DFT results

| Crystal | Symmetry | System | Functional | Specific surface energy [J/m²] |
|---|---|---|---|---|
| geikielite (magnesium titanate) | - | (0001) facet, 18.5 Å thick film | PBEsol | 1.10 |
| RuCoNiGe6 | Imm2 | (110) facet, 6.6 Å thick film | PBEsol | 0.94 |